Relaxed structures from a DFT study of Ge on Si's site at the C core of the 90° Shockley partial in SiC (F-43m)

They can include metastable forms and reference structures, such as a clean host or a free molecule. Learned potentials proposed many of the starting structures, and made any amorphous part.

The defect in the dipole's cell (C288GeSi287, charge +2), relaxed in r2SCAN:
576
Lattice="15.0888 -15.1411 0.0158 16.9147 15.1411 -0.0209 0 0 12.3218" pbc="T T T"
C 12.057 -10.414 0.01
Si 13.837 -9.777 0.009
C 8.44 -7.873 0.012
C 13.824 -7.881 0.007
Si 15.608 -7.253 0.006
C 15.644 -5.362 0.005
C 20.928 -5.38 0.006
Si 22.701 -4.784 0.022
Si 6.602 -4.704 0.011
Si 12.09 -4.719 0.003
Si 17.432 -4.734 0.003
C 22.753 -2.9 0.023
C 27.849 -2.916 0.006
C 6.529 -2.806 0.006
C 12.187 -2.822 0.003
C 17.534 -2.844 -0.001
Si 2.881 -2.203 0.008
Si 14.03 -2.201 0.003
C 2.636 -0.31 0.022
C 14.279 -0.314 0.004
Si 6.045 0.374 0.027
C 16.271 2.212 -0.003
Si 18.077 2.844 -0.007
Si 12.825 2.905 -0.002
C 18.151 4.733 -0.001
C 23.548 4.681 0.027
C 12.863 4.765 0.004
Si 25.348 5.342 -0.002
Si 14.631 5.381 0.001
Si 19.95 5.353 0.003
C 9.341 7.244 -0.002
C 14.636 7.256 0.005
C 19.967 7.253 0.001
Si 11.106 7.856 0.019
Si 16.402 7.888 -0.001
Si 21.756 7.883 0.006
C 11.083 9.716 0.047
C 16.367 9.775 -0.006
C 21.733 9.788 -0.004
Si 12.83 10.357 0.005
Si 18.13 10.407 -0.008
C 18.038 12.299 -0.017
Si 10.932 0.507 0.11
Si 23.526 2.752 0.057
Si 24.525 -2.322 0.169
C 25.059 -0.497 0.607
Si 8.786 0.518 1.198
C 26.598 -0.488 1.314
C 13.059 -12.936 1.544
Si 14.817 -12.293 1.549
C 14.741 -10.405 1.548
C 20.033 -10.366 1.532
Si 16.506 -9.768 1.547
C 11.135 -7.877 1.547
C 16.492 -7.883 1.545
C 21.777 -7.88 1.54
Si 12.932 -7.251 1.548
Si 18.262 -7.248 1.544
C 18.291 -5.369 1.543
C 7.55 -5.299 1.547
C 12.967 -5.349 1.548
Si 20.066 -4.753 1.545
Si 9.366 -4.671 1.512
Si 14.773 -4.73 1.546
C 20.145 -2.871 1.539
C 14.875 -2.836 1.547
C 9.405 -2.733 1.459
Si 11.325 -2.163 1.528
Si 16.695 -2.205 1.539
C 22.16 -0.388 1.488
C 16.927 -0.318 1.524
Si 18.757 0.311 1.497
Si 30.178 0.311 1.508
C 3.264 2.23 1.533
C 13.639 2.224 1.54
C 18.953 2.199 1.527
C 8.447 2.32 1.473
Ge 26.256 2.722 1.543
Si 20.789 2.803 1.532
Si 4.98 2.913 1.515
Si 15.425 2.855 1.539
Si 10.203 2.955 1.531
C 15.493 4.738 1.541
C 20.844 4.708 1.542
C 26.244 4.735 1.538
C 10.218 4.796 1.539
Si 6.697 5.41 1.511
Si 11.991 5.386 1.545
Si 17.275 5.369 1.539
C 17.291 7.259 1.54
C 22.667 7.251 1.548
Si 13.75 7.875 1.546
Si 19.072 7.888 1.539
C 13.717 9.75 1.547
C 19.043 9.786 1.535
Si 15.466 10.394 1.535
Si 20.822 10.424 1.534
C 15.377 12.28 1.522
Si 17.115 12.927 1.521
C 16.903 14.82 1.514
Si 11.137 -9.791 1.551
Si 23.548 -7.288 1.551
Si 7.544 -7.235 1.559
C 23.544 -5.444 1.559
Si 25.294 -4.835 1.625
C 3.829 -2.816 1.554
Si 21.921 -2.275 1.553
Si 26.969 -2.327 1.554
Si 5.61 -2.158 1.567
C 5.338 -0.265 1.608
C 11.715 -0.294 1.585
Si 3.471 0.349 1.56
Si 13.491 0.341 1.553
Si 22.653 5.325 1.566
C 11.989 7.245 1.556
C 25.266 -2.992 1.715
C 24.307 2.087 1.655
Si 23.905 0.22 1.867
C 9.086 -0.278 2.93
Si 8.59 -2.121 3.033
C 29.291 -0.341 3.01
Si 21.334 0.267 3.019
Si 27.414 0.255 2.971
Si 7.58 2.96 3.022
C 7.581 4.803 3.047
C 15.721 -12.926 3.088
Si 17.464 -12.279 3.09
C 12.053 -10.421 3.087
C 17.397 -10.4 3.087
Si 13.835 -9.781 3.087
Si 19.148 -9.755 3.082
C 8.44 -7.876 3.1
C 13.825 -7.886 3.086
C 19.133 -7.887 3.083
Si 15.608 -7.255 3.085
Si 20.896 -7.27 3.081
Si 10.237 -7.233 3.086
C 15.645 -5.365 3.084
C 20.904 -5.416 3.085
C 10.256 -5.301 3.074
Si 22.67 -4.844 3.092
Si 12.08 -4.708 3.087
Si 17.431 -4.735 3.083
Si 6.652 -4.65 3.093
C 22.675 -3.02 3.088
C 27.853 -2.903 3.101
C 12.158 -2.803 3.095
C 17.531 -2.848 3.08
C 6.649 -2.673 3.091
Si 2.871 -2.204 3.087
Si 14.02 -2.196 3.089
Si 19.323 -2.224 3.077
C 2.637 -0.309 3.087
C 14.278 -0.309 3.103
C 19.538 -0.336 3.056
Si 0.825 0.326 3.07
Si 16.1 0.327 3.08
Si 10.866 0.362 3.102
C 27.278 2.143 3.112
C 11.013 2.242 3.064
C 16.277 2.212 3.076
C 21.642 2.155 3.1
C 5.829 2.345 3.067
Si 18.084 2.842 3.072
Si 29.045 2.819 3.066
Si 12.792 2.864 3.077
C 12.845 4.738 3.083
C 18.156 4.735 3.077
C 23.545 4.681 3.128
Si 25.349 5.339 3.091
Si 9.344 5.408 3.075
Si 14.62 5.367 3.081
Si 19.956 5.356 3.081
C 14.63 7.246 3.084
C 9.339 7.255 3.083
C 19.977 7.263 3.079
Si 11.109 7.852 3.101
Si 16.398 7.883 3.08
Si 21.771 7.899 3.084
C 11.093 9.701 3.128
C 16.363 9.77 3.076
C 21.764 9.827 3.075
Si 12.83 10.36 3.093
Si 18.127 10.404 3.072
C 18.032 12.296 3.063
Si 14.471 12.914 3.055
Si 5.991 0.506 3.186
Si 23.513 2.755 3.192
Si 24.357 -2.349 3.268
C 23.842 -0.517 3.73
Si 8.129 0.524 4.285
C 22.301 -0.503 4.404
C 26.737 -0.389 4.55
C 13.051 -12.939 4.625
Si 14.813 -12.297 4.628
C 14.737 -10.409 4.628
C 20.033 -10.363 4.63
Si 11.15 -9.783 4.629
Si 16.503 -9.77 4.627
C 11.14 -7.873 4.624
C 16.49 -7.886 4.626
C 21.779 -7.878 4.623
Si 12.935 -7.25 4.625
Si 18.259 -7.252 4.623
Si 23.548 -7.279 4.638
Si 7.542 -7.235 4.639
C 12.97 -5.351 4.622
C 18.287 -5.375 4.624
C 23.545 -5.428 4.645
C 7.549 -5.301 4.635
Si 20.061 -4.765 4.623
Si 9.364 -4.673 4.627
Si 14.774 -4.731 4.624
C 20.133 -2.893 4.62
C 3.816 -2.829 4.622
C 14.878 -2.839 4.623
C 9.4 -2.735 4.627
Si 21.906 -2.33 4.611
Si 26.962 -2.276 4.632
Si 5.587 -2.162 4.627
Si 16.695 -2.206 4.62
C 16.924 -0.319 4.619
Si 3.425 0.347 4.637
Si 13.443 0.346 4.644
Si 18.736 0.316 4.602
Si 30.158 0.309 4.57
C 3.261 2.231 4.619
C 13.63 2.224 4.62
C 18.939 2.204 4.617
C 8.438 2.323 4.559
Si 20.767 2.818 4.623
Si 26.344 2.803 4.646
Si 4.98 2.917 4.623
Si 10.197 2.916 4.598
Si 15.423 2.852 4.617
C 15.491 4.736 4.62
C 20.837 4.719 4.627
C 26.28 4.709 4.62
C 10.215 4.772 4.61
Si 22.646 5.337 4.649
Si 6.699 5.409 4.598
Si 11.986 5.378 4.625
Si 17.275 5.366 4.618
C 11.988 7.238 4.638
C 17.29 7.256 4.619
C 22.664 7.258 4.63
Si 13.75 7.87 4.626
Si 19.071 7.884 4.619
C 13.719 9.742 4.627
C 19.041 9.781 4.612
Si 15.465 10.396 4.615
Si 20.818 10.416 4.613
C 15.376 12.285 4.601
Si 17.114 12.929 4.601
C 16.899 14.823 4.582
Si 25.302 -4.825 4.683
C 25.279 -2.976 4.739
Si 11.293 -2.163 4.651
C 5.204 -0.287 4.675
C 11.572 -0.273 4.69
C 24.558 2.139 4.738
Si 24.989 0.256 4.951
C 7.827 -0.288 6
Si 21.511 0.259 6.047
Si 8.325 -2.155 6.107
C 19.627 -0.339 6.101
C 29.367 -0.34 6.124
Si 27.569 0.261 6.081
C 21.686 2.157 6.136
C 5.875 2.259 6.147
Si 7.584 2.946 6.11
C 7.579 4.793 6.132
Si 9.345 5.395 6.15
C 18.038 12.299 6.144
Si 14.474 12.906 6.142
C 15.718 -12.926 6.169
Si 17.46 -12.278 6.172
C 12.056 -10.416 6.17
C 17.398 -10.396 6.168
Si 13.836 -9.778 6.17
Si 19.148 -9.738 6.163
C 8.443 -7.883 6.177
C 13.824 -7.883 6.167
C 19.139 -7.869 6.164
Si 15.608 -7.253 6.167
Si 20.907 -7.25 6.163
Si 10.24 -7.246 6.165
C 15.643 -5.363 6.166
C 20.928 -5.38 6.167
C 10.27 -5.329 6.154
Si 22.701 -4.784 6.183
Si 6.601 -4.704 6.173
Si 12.089 -4.72 6.164
Si 17.432 -4.734 6.164
C 22.753 -2.901 6.184
C 27.849 -2.918 6.168
C 6.529 -2.805 6.167
C 12.187 -2.823 6.164
C 17.534 -2.844 6.161
Si 2.881 -2.203 6.17
Si 14.03 -2.202 6.164
Si 19.335 -2.221 6.152
C 2.636 -0.31 6.183
C 14.278 -0.314 6.166
Si 0.815 0.326 6.158
Si 16.089 0.326 6.153
Si 6.045 0.375 6.188
C 16.27 2.212 6.158
C 27.271 2.156 6.171
C 11.06 2.343 6.154
Si 18.077 2.844 6.155
Si 23.544 2.754 6.225
Si 29.046 2.829 6.154
Si 12.825 2.905 6.159
C 18.151 4.734 6.161
C 23.548 4.68 6.188
C 12.863 4.765 6.165
Si 25.351 5.327 6.165
Si 14.63 5.381 6.162
Si 19.949 5.354 6.165
C 9.341 7.244 6.159
C 14.636 7.256 6.165
C 19.966 7.253 6.162
Si 11.106 7.856 6.18
Si 16.402 7.888 6.159
Si 21.756 7.883 6.167
C 11.083 9.715 6.208
C 16.367 9.775 6.156
C 21.733 9.789 6.157
Si 12.83 10.356 6.166
Si 18.13 10.407 6.153
Si 24.524 -2.324 6.33
Si 10.933 0.507 6.271
C 25.058 -0.501 6.766
Si 8.785 0.518 7.36
C 26.593 -0.496 7.476
C 9.405 -2.734 7.62
C 22.169 -0.382 7.649
C 8.447 2.32 7.634
C 13.059 -12.936 7.705
Si 14.817 -12.293 7.709
C 14.741 -10.406 7.709
C 20.033 -10.366 7.693
Si 11.131 -9.807 7.712
Si 16.506 -9.768 7.708
C 11.13 -7.888 7.708
C 16.492 -7.883 7.706
C 21.777 -7.88 7.701
Si 12.929 -7.256 7.709
Si 23.548 -7.288 7.711
Si 7.544 -7.239 7.719
Si 18.262 -7.248 7.705
C 12.965 -5.353 7.709
C 18.292 -5.368 7.704
C 23.543 -5.444 7.72
C 7.55 -5.301 7.708
Si 20.067 -4.752 7.706
Si 9.366 -4.673 7.673
Si 14.772 -4.732 7.707
C 20.148 -2.869 7.7
C 3.83 -2.816 7.715
C 14.874 -2.837 7.708
Si 21.924 -2.272 7.713
Si 26.967 -2.331 7.714
Si 5.61 -2.157 7.728
Si 11.324 -2.164 7.689
Si 16.695 -2.206 7.7
C 11.715 -0.295 7.746
C 16.928 -0.318 7.685
Si 3.472 0.349 7.721
Si 13.491 0.341 7.714
Si 18.759 0.312 7.658
Si 30.178 0.313 7.669
C 3.266 2.23 7.694
C 13.638 2.224 7.701
C 18.955 2.199 7.688
Si 26.27 2.724 7.71
Si 20.794 2.803 7.693
Si 4.981 2.913 7.676
Si 15.424 2.855 7.7
Si 10.202 2.955 7.692
C 15.492 4.738 7.702
C 20.844 4.708 7.702
C 26.244 4.665 7.699
C 10.218 4.796 7.7
Si 22.653 5.325 7.727
Si 6.697 5.41 7.672
Si 11.991 5.386 7.706
Si 17.275 5.37 7.7
C 11.989 7.244 7.717
C 17.291 7.26 7.701
C 22.667 7.25 7.709
Si 13.75 7.875 7.707
Si 19.071 7.889 7.7
C 13.717 9.75 7.708
C 19.043 9.786 7.696
Si 15.466 10.395 7.696
Si 20.822 10.424 7.695
C 15.377 12.281 7.683
Si 17.115 12.928 7.682
C 16.902 14.821 7.675
Si 25.293 -4.836 7.786
C 5.338 -0.264 7.769
C 24.383 2.106 7.816
C 25.265 -2.995 7.875
Si 23.919 0.231 8.029
C 9.086 -0.278 9.091
Si 27.402 0.262 9.12
C 15.723 -12.926 9.247
C 12.053 -10.423 9.249
C 17.398 -10.4 9.248
Si 13.834 -9.782 9.248
Si 19.149 -9.754 9.243
C 13.824 -7.887 9.247
C 19.133 -7.887 9.244
Si 15.608 -7.256 9.246
Si 20.896 -7.269 9.242
Si 10.236 -7.237 9.246
C 15.645 -5.365 9.245
C 20.904 -5.415 9.246
C 10.256 -5.304 9.234
Si 12.08 -4.709 9.248
Si 17.431 -4.735 9.244
C 22.676 -3.019 9.249
C 17.532 -2.847 9.241
Si 2.871 -2.204 9.248
Si 14.02 -2.196 9.249
Si 19.325 -2.224 9.238
Si 8.59 -2.121 9.194
C 2.638 -0.309 9.247
C 19.541 -0.335 9.216
C 29.286 -0.337 9.169
Si 0.825 0.326 9.23
Si 16.1 0.327 9.24
Si 21.339 0.268 9.178
C 11.013 2.242 9.225
C 16.277 2.212 9.236
C 27.247 2.161 9.216
C 5.829 2.346 9.228
Si 18.084 2.842 9.231
Si 29.036 2.818 9.218
Si 12.792 2.864 9.238
Si 7.58 2.96 9.183
C 12.845 4.738 9.244
C 18.156 4.735 9.238
C 7.581 4.803 9.208
Si 25.352 5.324 9.246
Si 9.344 5.408 9.236
Si 14.62 5.367 9.242
Si 19.956 5.356 9.242
C 14.63 7.246 9.245
C 9.339 7.255 9.244
C 19.977 7.263 9.24
Si 16.398 7.883 9.24
Si 21.771 7.899 9.245
C 16.363 9.771 9.236
C 21.764 9.827 9.236
Si 18.127 10.404 9.233
C 18.032 12.296 9.224
Si 14.469 12.915 9.215
Si 17.465 -12.279 9.251
C 8.442 -7.886 9.257
Si 22.67 -4.844 9.253
Si 6.652 -4.65 9.253
C 27.852 -2.904 9.261
C 12.158 -2.804 9.255
C 6.649 -2.673 9.252
C 14.277 -0.309 9.264
Si 10.866 0.362 9.263
Si 5.992 0.506 9.347
C 21.655 2.156 9.256
Si 23.532 2.755 9.345
C 23.545 4.68 9.288
Si 11.109 7.851 9.263
C 11.093 9.7 9.29
Si 12.83 10.359 9.254
Si 24.357 -2.348 9.428
C 23.843 -0.514 9.893
Si 8.129 0.524 10.445
C 22.302 -0.502 10.565
C 26.735 -0.388 10.702
Si 30.158 0.309 10.728
C 8.438 2.323 10.72
C 16.899 14.823 10.741
C 13.052 -12.939 10.776
Si 14.814 -12.297 10.784
C 14.738 -10.408 10.789
C 20.033 -10.363 10.791
Si 11.15 -9.783 10.79
Si 16.503 -9.77 10.788
C 11.14 -7.873 10.785
C 16.49 -7.886 10.787
C 21.779 -7.878 10.783
Si 18.259 -7.252 10.784
Si 23.548 -7.279 10.799
Si 7.542 -7.235 10.795
Si 12.935 -7.25 10.786
C 12.97 -5.351 10.783
C 18.287 -5.375 10.785
C 23.545 -5.428 10.805
C 7.549 -5.301 10.793
Si 20.061 -4.765 10.784
Si 25.302 -4.825 10.844
Si 9.364 -4.673 10.787
Si 14.774 -4.731 10.785
C 20.134 -2.893 10.781
C 3.816 -2.829 10.783
C 14.878 -2.839 10.784
C 9.4 -2.736 10.787
Si 21.907 -2.329 10.772
Si 26.961 -2.276 10.789
Si 5.586 -2.162 10.787
Si 11.293 -2.163 10.812
Si 16.695 -2.206 10.781
C 5.203 -0.287 10.836
C 16.924 -0.319 10.779
Si 3.425 0.347 10.798
Si 13.443 0.346 10.805
Si 18.736 0.316 10.761
C 3.261 2.231 10.78
C 13.63 2.224 10.781
C 18.939 2.204 10.775
Si 20.768 2.818 10.778
Si 26.344 2.803 10.783
Si 4.98 2.917 10.784
Si 10.197 2.916 10.759
Si 15.423 2.852 10.777
C 15.491 4.736 10.781
C 20.837 4.719 10.786
C 26.28 4.71 10.782
C 10.215 4.772 10.771
Si 22.646 5.337 10.808
Si 6.699 5.409 10.759
Si 11.986 5.378 10.786
Si 17.275 5.366 10.779
C 11.988 7.238 10.799
C 17.29 7.256 10.78
C 22.664 7.257 10.79
Si 13.75 7.87 10.787
Si 19.071 7.884 10.78
C 13.719 9.743 10.788
C 19.041 9.781 10.773
Si 15.465 10.396 10.775
Si 20.818 10.416 10.774
C 15.375 12.285 10.761
Si 17.114 12.929 10.761
C 25.279 -2.975 10.9
C 11.572 -0.273 10.851
C 24.559 2.14 10.903
Si 24.99 0.257 11.114
C 7.827 -0.288 12.161
Si 21.507 0.258 12.207
Si 27.577 0.252 12.23
C 15.716 -12.926 12.329
Si 17.459 -12.278 12.332
C 17.398 -10.396 12.329
Si 19.147 -9.738 12.324
C 19.139 -7.869 12.325
Si 20.907 -7.25 12.324
Si 10.241 -7.242 12.325
C 10.271 -5.326 12.314
Si 8.325 -2.155 12.267
Si 19.334 -2.222 12.313
C 19.624 -0.339 12.261
C 29.372 -0.344 12.283
Si 0.814 0.325 12.318
Si 16.089 0.326 12.313
C 27.306 2.138 12.27
C 21.676 2.156 12.293
C 5.875 2.259 12.308
C 11.06 2.343 12.315
Si 29.059 2.83 12.306
Si 7.584 2.946 12.271
C 7.579 4.793 12.293
Si 9.345 5.395 12.311
Si 14.476 12.905 12.302
